Calculated properties

La5Pb3Sb (P63/mcm), neutral Pb vacancy, 36-atom cell, from the pure elements by SOGGA (remark: doubtful: it includes the strain energy of another functional's geometry) → formation energy 2.62 eV
CaPt4P2 (P42/mnm), neutral Pt vacancy, 28-atom cell, from the pure elements by LDA (remark: doubtful: it includes the strain energy of another functional's geometry) → formation energy 1.13 eV
Sc$_8$P$_3$Te$_3$S (R$\bar{3}$m, no. 166), neutral Te-on-Sc antisite defect (Te$_{Sc}$) (5-fold site), 30-atom host supercell, chemical potentials taken from the elemental phases by SCAN+rVV10 (remark: doubtful: it includes the strain energy of another functional's geometry) → formation energy -1.11 eV
MnCo$_2$Sn (P4/mmm, no. 123), neutral Co-on-Sn antisite defect (Co$_{Sn}$), 32-atom host supercell, chemical potentials taken from the elemental phases by PET-OMat-S (machine-learned potential) → formation energy 0.63 eV
LaAuCu$_4$ (F$\bar{4}$3m, no. 216), neutral Cu-on-Au antisite defect (Cu$_{Au}$), 24-atom host supercell, chemical potentials taken from the elemental phases by SevenNet-0 (machine-learned potential) → formation energy 0.92 eV
Mg$_2$Cd$_2$Se$_3$Te (R3m, no. 160), neutral Cd-site vacancy (V$_{Cd}$) (next to 4 Se), 32-atom host supercell, chemical potentials taken from the elemental phases by PBEsol → formation energy 3.26 eV
ScHf$_2$Zr$_4$Ti (P4/mmm, no. 123), neutral interstitial Ti (Ti$_{i}$), 32-atom host supercell, chemical potentials taken from the elemental phases by OFR2 (remark: doubtful: it includes the strain energy of another functional's geometry) → formation energy 1.99 eV
Hf$_7$TaC$_6$N$_2$ (Cm, no. 8), neutral C-site vacancy (V$_{C}$) (site 4 of 6), 48-atom host supercell, chemical potentials taken from the elemental phases by PET-OMAD-S (machine-learned potential) → formation energy 1.27 eV
Cs$_3$PS$_3$ (R3m, no. 160), neutral Cs-site vacancy (V$_{Cs}$), 28-atom host supercell, chemical potentials taken from the elemental phases by PBEsol (remark: doubtful: the cell isn't fully relaxed) → formation energy 2.38 eV
HfPd$_3$ (Pm$\bar{3}$m, no. 221), neutral Pd-on-Hf antisite defect (Pd$_{Hf}$), Hf-rich limit, 32-atom supercell by PBEsol → formation energy 3.82 eV
Ag12Ga3Sn (P4/mmm), neutral Ag-on-Ga antisite (site 1 of 2), 32-atom cell, from the pure elements by r2SCAN (remark: doubtful) → formation energy -0.24 eV
ThCr2Si2-type SrCo$_2$Si$_2$, neutral Co-site vacancy (V$_{Co}$), 25-atom host supercell, chemical potentials taken from the elemental phases by PBEsol → formation energy 1.54 eV
Al$_5$Ge (Cmmm, no. 65), neutral Ge-site vacancy (V$_{Ge}$), Ge-rich limit, 36-atom supercell by LDA (remark: doubtful: it includes the strain energy of another functional's geometry) → formation energy 0.35 eV
CaPtAs (P$\bar{6}$m2, no. 187), neutral Ca-site vacancy (V$_{Ca}$) (site 2 of 2), 36-atom host supercell, chemical potentials taken from the elemental phases by HSE06 (remark: doubtful: it includes the strain energy of another functional's geometry) → formation energy 4.32 eV
Cs2AuAs (Cmcm), neutral As vacancy, 32-atom cell, from the pure elements by r2SCAN → formation energy 3.03 eV
Ga$_4$Al$_2$AsSb$_5$ (P1, no. 1), neutral Sb-on-Al antisite defect (Sb$_{Al}$) (site 2 of 2), 36-atom host supercell, chemical potentials taken from the elemental phases by PBEsol → formation energy 1.77 eV
Ca$_5$TaN$_4$F$_2$ (Amm2, no. 38), neutral Ca-site vacancy (V$_{Ca}$) (5-fold site), 36-atom host supercell, chemical potentials taken from the elemental phases by HSE06 (remark: doubtful: it includes the strain energy of another functional's geometry) → formation energy -1.11 eV
LaPtNiAl (R3m, no. 160), neutral Ni-on-Pt antisite defect (Ni$_{Pt}$), 32-atom host supercell, chemical potentials taken from the elemental phases by r2SCAN → formation energy 1.53 eV
VTaO$_4$ (I4$_1$md, no. 109), neutral Ta-site vacancy (v$_{Ta}$), 36-atom host supercell, chemical potentials taken from the elemental phases by r2SCAN+D3(BJ)-ATM (remark: doubtful: it includes the strain energy of another functional's geometry) → formation energy 7.23 eV
CuCd$_2$GaS$_4$ (Cm, no. 8), neutral Cu-on-Ga antisite defect (Cu$_{Ga}$), 32-atom host supercell, chemical potentials taken from the elemental phases by r2SCAN → formation energy 1.58 eV
BaCa3Pd8 (P3m1), neutral Ca-on-Pd antisite (site 1 of 4), 36-atom cell, from the pure elements by PET-OMAD-S (machine-learned potential) → formation energy 0.25 eV
WMo$_2$Se$_3$Te$_3$, neutral Te-on-Se antisite defect (Te$_{Se}$) (next to 3 Mo) in a sheet, 27-atom host supercell, chemical potentials taken from the elemental phases by vdW-DF-C09 → formation energy 0.71 eV
ordered InTe$_{0.5}$Se$_{0.5}$ (P3m1, no. 156), neutral In-site vacancy (V$_{In}$) (site 3 of 4), 32-atom host supercell, chemical potentials taken from the elemental phases by PET-MAD-S 1.6+D3(BJ) (machine-learned potential) → formation energy 2.22 eV
Ba$_4$Ag$_3$Cu (Pmm2, no. 25), neutral Ba-site vacancy (V$_{Ba}$) (next to 3 Ag and 4 Cu), 32-atom host supercell, chemical potentials taken from the elemental phases by r2SCAN → formation energy 1.54 eV
CaAsP2 (P-1), neutral As vacancy, 32-atom cell, from the pure elements by r2SCAN → formation energy 1.22 eV
In8N3As5 (Pmm2), neutral In vacancy (site 2 of 5), 32-atom cell, from the pure elements by vdW-DF-cx (remark: doubtful: it includes the strain energy of another functional's geometry) → formation energy 3.39 eV
CdSn2S3 (Imm2), neutral Cd vacancy, 30-atom cell, from the pure elements by r2SCAN+rVV10 → formation energy 1.90 eV
CsKIn$_2$I$_4$ (P2/m, no. 10), neutral I-site vacancy (V$_{I}$) (next to 1 Cs, 3 In and 2 K), 32-atom host supercell, chemical potentials taken from the elemental phases by PBEsol → formation energy 2.97 eV
Si$_4$C (C2, no. 5), neutral Si-site vacancy (V$_{Si}$) (site 2 of 5), Si-rich limit, 40-atom supercell by PBEsol (remark: doubtful: the cell isn't fully relaxed) → formation energy 2.93 eV
In$_4$GaP$_2$Sb$_3$ (P1, no. 1), neutral In-site vacancy (V$_{In}$) (site 2 of 4), 30-atom host supercell, chemical potentials taken from the elemental phases by MS-B86bl (remark: doubtful: it includes the strain energy of another functional's geometry) → formation energy 2.96 eV
Sr$_2$HgPBi (P2$_1$/m, no. 11), neutral Bi-site vacancy (V$_{Bi}$), 30-atom host supercell, chemical potentials taken from the elemental phases by MACE-MPA-0 (machine-learned potential) → formation energy 1.36 eV
ZrCu$_3$ (C2/m, no. 12), neutral interstitial B (B$_{i}$), Cu-rich limit, 36-atom supercell by PBEsol → formation energy 0.65 eV